Computed values

formula, space group, case, functional, result
intermetallic TiNi3, I4/mmm, "(1 0 0) slab, 3.5 Å film", DFT (r2SCAN), surface energy 2.61 J/m2
intermetallic Mo3Al8, C2/m, "Ag_Al (site 4 of 4), 1 in 24", hybrid DFT (HSE06), substitution energy 2.50 eV